Computed values

r2SCAN-D4/SMD//B3LYP-D4 with no outer waters predicts that the aqueous conversion of [AgI(H2O)] (linear, singlet) to [AgI(H2O)2] (T-shaped, singlet) (any H2O consumed or released counted as liquid water) (remark: not checked against measurements) has a standard Gibbs energy change (ΔG°, 25 °C) of 0.2 kJ/mol.
harmonic transition-state theory on RPBE//rev-vdW-DF2 predicts that the elementary step CH$_{3}$CHCHC* + * → CH$_{2}$CHCHC* + H* on tetragonal WSi$_{2}$(112) with Si termination has a log10 of the rate constant of the forward reaction in s⁻¹ at 200 °C of 0.9, a log10 of the rate constant of the forward reaction in s⁻¹ at 300 °C of 3.0 and a log10 of the rate constant of the forward reaction in s⁻¹ at 400 °C of 4.5.